[rev-vdW-DF2] the reaction SiCl2F2* → SiClF2* + Cl* on Si-terminated C49-TiSi2(021) (axes a < c < b) (remark: the saddle is mainly another motion than the bond's breaking): TS Si···Cl distance (bond cleavage) = 2.09 angstrom, transition-state imaginary-mode wavenumber with immobile slab atoms, sign dropped = 53 1/cm, q_ads(TS), net Bader charge = -0.36 e, zero-point energy correction to the forward activation energy = -0.03 eV
[PBE0-D3(BJ)/SMD//B3LYP-D4 with no outer waters] the aqueous equilibrium [Bi(H2O)8]³⁺ + C5H7O2⁻ ⇌ [Bi(C5H7O2)(H2O)6]²⁺ + 2 H2O, ligand, in any protonation state: acetylacetonate (remark: the same calculation in ωB97M-V/SMD missed its lab check; the method's mean absolute error on like measurements is 8.8 log units): binding constant expressed as log10 K at 25 °C = 18.5